First-principles data

Ga7AlPAs7 in Cm, no. 8 / MACE-MPA-0 (machine-learned potential) / shear modulus (Hill average) 34.40 GPa / Young's modulus (Hill average) 88.94 GPa / Poisson's ratio (Hill average) 0.293 / Vickers hardness (empirical estimate) 5.194 GPa / longitudinal speed of sound in a polycrystal 4.965 km/s / transverse speed of sound in a polycrystal 2.687 km/s